Calculated properties

compound; symmetry; functional; result
SrZnOSe; Cmc21; r2SCAN; "band gap pressure coefficient 64.5 meV/GPa; calculated bandgap volume deformation potential αV -3.97 eV; calculated direct-gap volume deformation potential aV -3.97 eV; bulk modulus B 61.4 GPa"
NpCaKCl₆; #163; r²SCAN+U; "shortest Ca–Cl distance 2.74 Å; shortest Np–Cl distance 2.77 Å; shortest K–Cl distance 3.17 Å"
sodium hexafluorocobaltate (Na₃CoF₆); #14; r²SCAN+U shifted to the HSE06 gap; "direct optical absorption onset E_onset at 1 μm⁻¹ 4.25 eV; calculated absorption onset energy minus bandgap 0.08 eV; direct optical absorption onset E_onset at 10 μm⁻¹ 5.21 eV; direct absorption coefficient at 589 nm 0.00 per μm; maximum theoretical PV efficiency for a 0.5-micrometer-thick absorber (direct absorption only) 0.0 %"
Pb3(AsO4)2; R-3m; r2SCAN; "n(Pb 6s) per atom summed over filled states 1.9; lead 6s band centre (filled states only, valence band top at zero) -5.31 eV; n(Pb 6p) per atom summed over filled states 0.8; lead 6p band centre (filled states only, valence band top at zero) -3.42 eV; n(As 4s) per atom summed over filled states 0.5; arsenic 4s band centre (filled states only, valence band top at zero) -8.36 eV"